Calculated properties

compound, symmetry, case, theory, remark, E_surf [J/m^2], lab value
GaP, P63/mmc, (10-11) surface plane, r2SCAN, perhaps lowered by a distortion, 0.04, "GaP (zinc-blende, F-43m): surface energy = 1.9 J/m² ((110) face)"
BeIn6As4Se4, P-42m, (001) surface plane, r²SCAN+rVV10, may be polar, 0.78, -
omeiite (OsAs2), -, (101) surface plane, r2SCAN, -, 1.50, -
Ca6CBi2, P4/mmm, (101) surface plane, r2SCAN, perhaps lowered by a distortion, 0.73, -
Lu4Sc9Si2S11, P-1, (1-14) surface plane, r2SCAN, -, 0.71, -
WSeS, P-6m2, (10-15) surface plane, r²SCAN+rVV10, may be polar, 1.15, -
YTaRhIrSb2, I212121, (012) surface plane, r2SCAN, -, 1.63, -
chalcopyrite ZnGeSb2, I-42d, (112) surface, r2SCAN, may be polar, 0.60, -
MgBe4Se5, P21, (10-3) surface plane, r²SCAN+rVV10, -, 0.60, -
SrAl2Te4, I422, (100) surface plane, r²SCAN+rVV10, -, 0.30, -
Ga2SeS, P2/m, (001) surface plane, r²SCAN+rVV10, -, 0.13, -
Bi2Cu3PdO7, P2/m, (110) surface plane, r2SCAN, -, 0.79, -
Ho4Sb3, I-43d, (110) surface plane, r²SCAN+rVV10, -, 1.25, -
Cs8AlO4, Ibam, (110) surface plane, r2SCAN, -, 0.07, -
Na2Sr2N, P-3m1, (0001) surface plane, r2SCAN, -, 0.21, -
MgAuGa, Pnma, (210) surface plane, r2SCAN, -, 0.74, -
ScMg3Al4B16, P6/mmm, (10-12) surface, r2SCAN, -, 2.30, -
Y4InAlSi4, P4/m, (201) surface plane, r2SCAN, -, 1.12, -
K2GeH2, P-1, (001) surface plane, r2SCAN, -, 0.12, -
BaMnO3, Pnma, (001) surface, r2SCAN, -, 0.66, -
CuIn3S4, R3m, (11-20) surface plane, r2SCAN, -, 0.42, -
ScIn3Ti2Se10, C2/m, (111) surface plane, r²SCAN+rVV10, -, 0.50, -
SrCa2PbSe4, P4/mmm, (001) surface plane, r2SCAN, -, 0.36, -
body-centered orthorhombic BeH2, -, (010) surface plane, r2SCAN, -, 0.22, -
RhSn, P6/mmm, (0001) surface plane, r2SCAN, -, 1.29, -
Rb2Na2Sn2Sb2BrCl, R3m, (11-23) surface plane, r²SCAN+rVV10, may be polar, 0.48, -
ThCu2P2, P-3m1, (0001) surface, r2SCAN, -, 0.64, -
HfOS, P213, (110) surface plane, r2SCAN, -, 1.01, -
ZrTa3NbN6, P6322, (10-12) surface plane, r2SCAN, -, 2.17, -
Mg2InSbN4, I-42m, (111) surface plane, r2SCAN, may be polar, 2.04, -
ZrTaB4, Immm, (102) surface plane, r2SCAN, -, 2.37, -
HgZnTe2, I-42d, (100) surface plane, r²SCAN+rVV10, -, 0.39, -